First-principles data

With vdW-DF2, we obtain for trigonal Pd3TeS3Se2 (P3m1, #156) a formation energy of -0.23 eV per atom.

With PET-OMat-S+D3(BJ) (machine-learned potential), we obtain for In3Ga4P7 (R3m) a bulk modulus of 72 GPa.

Calculations on cubic LaInF6 (Fm-3m, #225) with vdW-DF3-opt1 yield a formation energy of -3.38 eV per atom.

With hybrid DFT (HSE06), we obtain for orthorhombic Sc3GaN4 (Pmmm, #47) (+2.4% (010) biaxial strain, out-of-plane dimension fixed) a calculated band gap of 1.62 eV.